First-principles data

## BiB2O4F [P32]
r2SCAN results
ΔE$_f$: -2.37 eV per atom

## In$_3$GaSe$_4$ [Cm]
r2SCAN+D3(BJ) results
ΔE$_f$: -0.65 eV per atom

## ZrNiPt7 [Fmm2]
PBEsol results
ΔE$_f$: -0.49 eV per atom

## Zr4Cu2Au2AlGa3 [Cmm2]
r2SCAN results
ΔE$_f$: -0.53 eV per atom

## Sr$_8$Cd$_2$In$_2$Sn$_3$Si [Fmm2]
PET-OMAD-S (machine-learned potential) results
ΔE$_f$: -0.51 eV per atom

## Co$_6$AgCu$_7$ [Amm2]
PET-OMat-S (machine-learned potential) results
ΔE$_f$: 0.14 eV per atom

## GdBiO$_3$ [Cm]
MACE-MPA-0 (machine-learned potential) results
ΔE$_f$: -2.47 eV per atom

## MgSn$_7$O$_8$ [Amm2]
r2SCAN+D3(BJ) results
ΔE$_f$: -1.56 eV per atom